Computed values

Compound & Space group & Case & Functional & Remark & Result \\
\hline
HgIn$_{4}$As$_{4}$S & R3m & - & AM05 & doubtful: it includes the strain energy of another functional's geometry & E$_{f}$ -0.2 eV per atom \\
YZrCu$_{2}$Ga$_{2}$ & P$\bar{6}$m2 & - & PET-MAD-S 1.6 (machine-learned potential) & - & lowest zone-center optical phonon frequency (negative if imaginary) 75.80 cm-1 \\
LaSiAl$_{3}$ & I4mm & on the lattice of LaGaAl3 & DFT (PBEsol) & - & ρλ along the c-axis 11.70 10⁻¹⁶ Ω m² \\
SrHOI & P6$_{3}$mc & - & DFT (PBEsol) & - & effective mass of electrons 0.32 m_0 \\
Mo$_{2}$IrRh & P4/mmm & - & MS2 & doubtful: it includes the strain energy of another functional's geometry & E$_{f}$ -0.3 eV per atom \\
CaMg$_{2}$Ga$_{4}$ & I4/mmm & - & r2SCAN+SOC & - & volume per atom 20 Å³ per atom \\
Zn$_{2}$AlGaP$_{2}$O$_{2}$ & Pc & - & HSE06 hybrid DFT & doubtful: it includes the strain energy of another functional's geometry & enthalpy of mixing ΔH$_{mix}$ from the Pca21 end members ZnGaPO and ZnAlPO 0.406 meV per atom \\
TaIr$_{2}$Cu & I4/mmm & -1.6% biaxial strain in the (001) plane & HSE06 hybrid DFT & - & D(E) averaged from about 0.2 eV below to about 0.2 eV above E$_{F}$ 0.344 states/eV per atom; average Fermi velocity 7.476 10⁵ m/s; energy difference ΔE with respect to the unstrained lattice 5.809 meV per atom; mean in-plane stress σ$_{∥}$ (positive = tensile) -4.222 GPa \\